Computed values

Task: estimate the r2SCAN+rVV10 result for the reaction HfCp(OMe)3 → C8H13HfO3* + H* (by C-H scission; HfCp(OMe)3 = (cyclopentadienyl)trimethoxohafnium) at a full inhibitor layer of aniline (bound by aniline → C6H6N* + ½ H2; 2.7 per nm²), less one molecule per cell, on clean (110) facet of W (1.48 nm² of surface per supercell) (remark: not checked against measurements; from a constrained structure, not a true saddle).
Answer: E_TS − E(separated reactants) -1.28 eV and transition-state energy difference between the inhibited and uninhibited surfaces (inhibited − uninhibited, each at its best site) 2.02 eV

Task: estimate the ωB97M-V//r2SCAN+rVV10 result for the reaction [C6H5FN]* + HfCl4 → Cl* + [C6H5FN]HfCl3 at a full inhibitor layer of FC6H4NH2 (bound by FC6H4NH2 + OH* → C6H5NF* + H2O; 3.3 per nm²) on amorphous HfO2 surface bearing 6.7 OH groups per nm² (1.19 nm² of surface per supercell) (remark: not checked against measurements; from a constrained structure, not a true saddle; one patch of a glass that a learned potential made; the constraint may raise the top).
Answer: E_TS − E(separated reactants) -0.27 eV and activation energy from the adsorbed state 0.57 eV

Task: estimate the optB88-vdW//r2SCAN+rVV10 result for the reaction HfCl4 → HfCl3* + Cl* at a full inhibitor layer of CF3C2H4SH (bound by CF3C2H4SH → C3H4SF3* + ½ H2; 6.1 per nm²) on bare Cu(111) (1.48 nm² cell) (remark: not checked against measurements; a higher saddle may lie on the way; a surface atom is drawn up, over an unknown barrier; an unconfirmed saddle).
Answer: E_TS − E(separated reactants) 2.53 eV, activation energy from the adsorbed state 3.02 eV and transition-state energy difference between the inhibited and uninhibited surfaces (inhibited − uninhibited, each at its best site) 3.24 eV

Q: What does r2SCAN+rVV10 give for the reaction [C8H17S]* + Mo(CO)6 → [C8H17S]Mo(CO)5* + CO at a full inhibitor layer of 1-octanethiol (bound by OctSH → C8H17S* + ½ H2; 5.6 per nm²) on pristine TiN(100) (1.78 nm² of surface per supercell) (remark: not checked against measurements; from a constrained structure, not a true saddle)?
A: The E_TS − E(separated reactants) is 9.23 eV and the activation energy from the adsorbed state is 9.54 eV.

Q: What does optB88-vdW//r2SCAN+rVV10 give for the reaction O-H* + HfCl4 → O-HfCl3* + HCl at a full inhibitor layer of (dimethylamino)trimethylsilane (bound by SiMe3(NMe2) + H* → SiC3H9* + C2H7N; 2.5 per nm²), less one molecule per cell, on alpha-cristobalite SiO2(101) with 4.9 surface hydroxyls per nm² present as single silanols (1.63 nm² of surface per supercell) (remark: not checked against measurements; from a constrained structure, not a true saddle)?
A: The E_TS − E(separated reactants) is -0.57 eV, the activation energy from the adsorbed state is 0.63 eV and the transition-state energy difference between the inhibited and uninhibited surfaces (inhibited − uninhibited, each at its best site) is 0.23 eV.

Q: What does rev-vdW-DF2//r2SCAN+rVV10 give for the reaction Ru(EtCp)2 → C14H17Ru* + H* (by C-H scission; Ru(EtCp)2 = bis(ethylcyclopentadienyl)ruthenium) at a full inhibitor layer of benzoic acid (bound by PhCOOH → C7H5O2* + ½ H2; 1.9 per nm²) on clean (0001) facet of Ru (1.57 nm² of surface per supercell) (remark: not checked against measurements; the inhibitors move aside, over an unknown barrier)?
A: The E_TS − E(separated reactants) is 0.94 eV, the activation energy from the adsorbed state is 1.78 eV, the transition-state energy difference between the inhibited and uninhibited surfaces (inhibited − uninhibited, each at its best site) is 2.78 eV and the energy change of reaction from isolated reactants to adsorbed products is 0.74 eV.

Q: What does r2SCAN+rVV10 give for the reaction N-H* + HfCl4 → N-HfCl3* + HCl at a full inhibitor layer of octylphosphonic acid (bound by OctPO3H2 + NH2* → PC8H18O3* + NH3; 4.3 per nm²), less one molecule per cell, on a-Si3N4 with 4.3 NH2/nm² and 4.3 NH/nm² (1.16 nm² of surface per supercell) (remark: not checked against measurements; its edge-sharing tetrahedra may be unusually reactive; one patch of a glass that a learned potential made; the reference layer relaxed to a lower form; the slab has a lower form)?
A: The E_TS − E(separated reactants) is 1.02 eV, the activation energy from the adsorbed state is 1.39 eV, the transition-state energy difference between the inhibited and uninhibited surfaces (inhibited − uninhibited, each at its best site) is 2.31 eV, the energy change of reaction from isolated reactants to adsorbed products is 0.98 eV and the net reaction energy with reactants and products at infinite separation is 0.96 eV.

Task: estimate the optB88-vdW//r2SCAN+rVV10 result for the reaction O-[C8H11O2Si]* + MoO2Cl2 → O-MoOCl2(O[C8H11O2Si])* at a full inhibitor layer of trimethoxy(phenyl)silane (bound by SiPh(OMe)3 + H* → SiC8H11O2* + CH4O; 1.8 per nm²) on amorphous Al2O3 surface bearing 7.2 OH groups per nm² (1.11 nm² of surface per supercell) (remark: not checked against measurements; a higher saddle may lie on the way; an unconfirmed saddle; one patch of a glass that a learned potential made; the slab has a lower form).
Answer: E_TS − E(separated reactants) -0.57 eV and activation energy from the adsorbed state 0.25 eV